revTPSS predicts that Co2TiSnO6 (R3) (remark: doubtful: it includes the strain energy of another functional's geometry) has a ΔH_mix relative to CoTiO3 (R-3) and CoSnO3 (R-3) of 26.68 meV atom⁻¹.